HSE06 hybrid DFT predicts that a Si dangling bond (backed by three O) with P in place of the Si near the interface of SiO2 on Si0.5Ge0.5(001) strained to Si (3.2 Å into the amorphous SiO2 from interface 2) (remark: one site in one model; not checked against measurements) has a passivation reaction energy (negative if exothermic) exchanging atoms with black P and Si (Fermi level at mid-gap of Si0.5Ge0.5) of 0.84 eV.
HISS gives a Si dangling bond (backed by three O) with P in place of the Si near the interface of SiO2 on Si(001) (model 2) (2.6 Å into the amorphous SiO2 from interface 1) (remark: one site in one model; not checked against measurements) a passivation reaction energy (negative if exothermic) exchanging atoms with black P and Si (Fermi level at mid-gap of Si) of 0.52 eV.
r2SCAN meta-GGA predicts that a Si dangling bond (backed by one Ge, one O and one Si) with P in place of the Si near the interface of HfO2/SiO2 on Si0.5Ge0.5(001) strained to Si (0.4 Å into the Si0.5Ge0.5 from interface 4, the lower (001) face of Si0.5Ge0.5 against SiO2) (remark: one site in one model; not checked against measurements) has a passivation reaction energy (negative if exothermic) exchanging atoms with black P and Si (Fermi level at mid-gap of Si0.5Ge0.5) of -0.30 eV.